bare TiSi2(001) in the C54 phase, reaction C3H9Si* + H2O → C3H10OSi + H* at a full inhibitor layer of (dimethylamino)trimethylsilane (bound by SiMe3(NMe2) → SiC3H9* + C2H6N*; 1.3 per nm²), surface cell area 1.57 nm²
functional: RPBE//r2SCAN+rVV10
remark: r2SCAN+rVV10 missed its lab check on layers' densities and losses; the slab has a lower form
reaction energy (from the separated reactants to the separated products): -1.08 eV

SiN(C(CH3)(NCH(CH3)2))(CH(CH3)2) bound to the (0001) facet of Co
functional: optB88-vdW//rev-vdW-DF2
remark: the same calculation in rev-vdW-DF2 missed its lab check
formation energy (against CH4(g), NH3(g), SiH4(g) and H2(g)): 4.54 eV

amorphous In-Ga-Zn oxide (In:Ga:Zn = 1:1:4), Ga atom (bonded to 4 O at 1.80 to 1.87 Å), defect-free, quenched sample 3
functional: r2SCAN with semicore states
remark: such values missed their lab check; a learned potential made the glass
quadrupole coupling C_Q of ⁷¹Ga: -18.7 MHz

α-cristobalite SiO2(101) with 4.9 single silanols per nm², etch step (*O)2SiF2 + COF2(g) → (*O)SiF3 + *OCOF (COF2 breaking the Si-O back bond; once the site has reacted with 1 HF), 1.63 nm² cell
functional: HSE06-D3(BJ)//r2SCAN+rVV10 with a CCSD(T) cluster correction
remark: r2SCAN+rVV10 missed its lab check on barriers
activation barrier (from the adsorbed state): 2.29 eV
transition-state energy (relative to the separated reactants): 1.88 eV
reverse barrier: 2.06 eV

loss of one H atom from adsorbed AlHCl to the Al/Rh-terminated RhAl(110) surface, leaving AlCl* and H*
functional: RPBE//rev-vdW-DF2
remark: this method puts whole depositions too far uphill; a bond is so stretched that an adsorbate may be little more than its pieces
reaction energy (each species adsorbed separately): -0.12 eV

O vacancy near the amorphous HfO2/amorphous InGaZnO4 interface, 0.1 Å into the amorphous InGaZnO4 from interface 2, total charge +2, reaction: H in the O vacancy + H on a nearby anion → the vacancy + H2
functional: HSE
remark: one path at one site in one model; the reactants have a lower arrangement; not checked against measurements
forward barrier: 0.73 eV
reaction energy (final less initial state): 0.60 eV

magnesium oxide (MgO), interstitial Li atom
functional: DD-RSH-CAM + a hydrogenic model with r2SCAN's band mass
remark: a lower state may be missing; the host's gap may be too wide; this method missed its lab check
transition level above valence band (+1/0): 8.47 eV
transition level below conduction band (+1/0): 0.05 eV

SiHCH3 adsorbed on Si-terminated MnP-type RhSi(011) (axes b < a < c)
functional: r2SCAN+rVV10//rev-vdW-DF2
remark: the same calculation in rev-vdW-DF2 missed its lab check
formation energy (against CH4(g), SiH4(g) and H2(g)): -0.88 eV